First-principles data

a single Sn adatom at an A step (with a square microfacet) of Ru(0001) by PBEsol -> shortest distance to an Ru atom at the bottom of the step 2.75 Å, Bader partial charge at the base of the step 0.33 e, magnitude of the Hirshfeld spin moment at the step's foot 0.00 μ_B